Calculated properties

Compound  Symmetry  Theory  Remark  Result
BaAg<sub>2</sub>GeS<sub>4</sub>  I222  r²SCAN, without spin-orbit coupling, over all directions  -  average electron effective mass 0.30 mₑ
La2BiO2  Cmcm  r2SCAN  only rough, in a semimetal  intermediate-to-maximum principal plasma frequency ratio 0.94